monoclinic Br6NaTa (C2/m) by PET-OMat-S+D3(BJ) (machine-learned potential) (remark: without LO-TO splitting) -> highest optical phonon frequency at Γ 223 cm^-1